{"formula": "Pd2Si", "sg": "I4/mmm", "case": "neutral Si interstitial, under +1.5% of biaxial strain in the (001) plane, 24-atom cell, Si-rich", "xc": "PBEsol", "energy of formation [eV]": 1.0}
{"formula": "NbMo3S8", "sg": "Imm2", "case": "N substituting for S (site 4 of 4), 12.5% N", "xc": "PBE+D3(BJ)", "remark": "doubtful: the average over energy may be far from the value at the Fermi level itself, and can even change the other way", "DOS near E_F (about ±0.4 eV) [states/eV per atom]": 0.250}
{"formula": "(111)-oriented L12 CdPt₃ surface", "case": "slab thickness = 6.9 Å", "xc": "PBEsol", "DOS near E_F (about ±0.2 eV) [states/eV per atom]": 0.995}
{"formula": "(010)-oriented HfSi₄Ti surface", "sg": "#38", "case": "slab thickness = 3.6 Å", "xc": "PBE", "work function Φ [eV]": 4.5}
{"formula": "AlCu₆Ir", "sg": "#166", "case": "cadmium replacing aluminum, 1/4 substitution", "xc": "SCAN", "DOS near E_F (about ±0.4 eV) [states/eV per atom]": 0.470}
{"formula": "α-SnO", "sg": "P4/nmm", "case": "sheet, 1 layer", "experiment": "SnO (P4/nmm): ionisation energy 4.65 eV (film, p-type, measured in air, photoelectron spectroscopy in air)", "xc": "LDA", "ionization potential (IP) [eV]": 5.5}
{"formula": "GaInSe₂", "sg": "#123", "case": "silicon replacing gallium, 25% Si substitution", "xc": "rSCAN", "DOS near E_F (about ±0.4 eV) [states/eV per atom]": 0.346}
{"formula": "Ag₃NbSTe₃", "sg": "#160", "xc": "PET-OMAD-S (machine-learned potential)", "polycrystalline shear modulus in the Voigt-Reuss-Hill approximation [GPa]": 12.42, "Young's modulus (Voigt–Reuss–Hill average) [GPa]": 31.96, "highest Γ-point phonon frequency of the simulation cell [cm⁻¹]": 391.1, "ν_H": 0.287, "longitudinal wave velocity of the polycrystalline aggregate [km s⁻¹]": 2.680, "v_t (polycrystal) [km s⁻¹]": 1.466}
{"formula": "lithium bisulfide", "sg": "#26", "case": "neutral missing hydrogen atom (site 2 of 2), periodic cell with 24 atoms", "xc": "HSE06@PBE", "calculated largest gap near E_F [eV]": 2.935, "calculated HOMO-LUMO gap [eV]": 1.145, "total magnetization of the cell [μB]": 1, "maximum site-projected spin moment [μB]": 0.304}
{"formula": "GeN₈Si₅", "sg": "#6", "case": "indium replacing silicon (site 1 of 5), 1/10 substitution", "xc": "PBE", "unit-cell edge length a [Å]": 7.929, "cell parameter along the b axis [Å]": 3.006, "c lattice constant [Å]": 7.861, "mean dopant-site bond length (CN = 4) [Å]": 2.036, "relative change in volume per atom [%]": 4.893}
{"formula": "Co₂HfSb₂Ti", "sg": "#160", "xc": "MACE-MPA-0 (machine-learned potential)", "ΔH_f [eV per atom]": -0.6}
{"formula": "(100)-oriented InN₃Sc₂ surface", "sg": "#12", "case": "slab thickness = 9.6 Å", "xc": "PET-MAD-S 1.6 (machine-learned potential)", "surface energy γ [J/m²]": 2.4}